Calculated properties

| crystal | space group | functional | result |
|---|---|---|---|
| Mo2Ni3Pt3 | Immm | r²SCAN | NN Mo–Mo separation 2.64 Å; first-neighbor distance r(Ni–Pt) 2.64 Å |
| SrAu5Ge2 | Immm | r²SCAN | first-neighbor distance r(Au–Ge) 2.49 Å; first-neighbor distance r(Sr–Ge) 3.41 Å |
| Co2RuAl3 | P4/mmm | r²SCAN | first-neighbor distance r(Co–Al) 2.47 Å; first-neighbor distance r(Ru–Al) 2.54 Å |
| Ra2CdWO6 | Fm-3m | r²SCAN | first-neighbor distance r(W–O) 1.93 Å; first-neighbor distance r(Cd–O) 2.30 Å; first-neighbor distance r(Ra–O) 3.00 Å |
| Nb2BSb | P63/mmc | r²SCAN | first-neighbor distance r(Nb–B) 2.30 Å; first-neighbor distance r(Nb–Sb) 2.86 Å |
| Rb2ZnPt2O6 | C2/m | r²SCAN | first-neighbor distance r(Pt–O) 2.04 Å; first-neighbor distance r(Zn–O) 2.12 Å; first-neighbor distance r(Rb–O) 2.81 Å |
| Mg3Ni2Si3 | Cmcm | r²SCAN | first-neighbor distance r(Ni–Si) 2.29 Å; first-neighbor distance r(Mg–Ni) 2.75 Å; first-neighbor distance r(Mg–Si) 2.75 Å |
| La2MnScS6 | P21/c | r²SCAN | first-neighbor distance r(Mn–S) 2.35 Å; first-neighbor distance r(Sc–S) 2.50 Å; first-neighbor distance r(La–S) 2.90 Å |
| SrMg10Zn2 | Fmmm | r²SCAN | first-neighbor distance r(Mg–Zn) 2.85 Å; NN Mg–Mg separation 2.88 Å; first-neighbor distance r(Sr–Mg) 3.57 Å |
| Sc10Ge4N3 | I4/mmm | r²SCAN | first-neighbor distance r(Sc–N) 2.16 Å; first-neighbor distance r(Sc–Ge) 2.79 Å |
| La3MgP2N6 | P-3m1 | r²SCAN | first-neighbor distance r(P–N) 1.65 Å; first-neighbor distance r(Mg–N) 2.16 Å; first-neighbor distance r(La–N) 2.54 Å |
| HfTi4Ir5 | P4/mmm | r²SCAN | first-neighbor distance r(Ti–Ir) 2.64 Å; first-neighbor distance r(Hf–Ir) 2.89 Å |
| Ca11Bi10 | I4/mmm | r2SCAN+rVV10 | first-neighbor distance r(Ca–Bi) 3.01 Å; NN Bi–Bi separation 3.14 Å |
| BaCaSnSb2 | Cmc21 | r2SCAN+rVV10 | first-neighbor distance r(Sn–Sb) 2.98 Å; first-neighbor distance r(Ca–Sb) 3.16 Å; first-neighbor distance r(Ba–Sb) 3.51 Å |
| Al2MoO4(TeO3)2 | Pnma | r²SCAN | first-neighbor distance r(Mo–O) 1.72 Å; first-neighbor distance r(Al–O) 1.86 Å; first-neighbor distance r(Te–O) 1.87 Å |
| Ra2HOAt | C2/m | r2SCAN+rVV10 | first-neighbor distance r(Ra–O) 2.60 Å; first-neighbor distance r(Ra–H) 2.65 Å; first-neighbor distance r(Ra–At) 3.84 Å |